First-principles data

intermetallic SrHgSn (#186), under uniaxial strain of +2% in the [0001] direction, other dimensions fixed by GGA-PBEsol -> N(E) within ~0.2 eV of E$_{F}$ 0.159 states/eV per atom, energy relative to the unstrained structure 1.711 meV per atom, applied uniaxial stress (σ > 0 for tension) 0.921 GPa